Simulation summary

formula & space group & theory & result \\
\hline
monoclinic RhRa3O6 & C2/m, monoclinic & r2SCAN & number of 4d electrons per rhodium atom in filled states 6.4; normalized first moment of the occupied Rh 4d projected density of states about the VBM -4.64 eV; number of 2p electrons per oxygen atom in filled states 5.1; normalized first moment of the occupied O 2p projected density of states about the VBM -1.84 eV \\
monoclinic Na5KBr6 & C2/m, monoclinic & r2SCAN+rVV10 & NN Na–Br separation 2.87 Å; NN K–Br separation 3.14 Å \\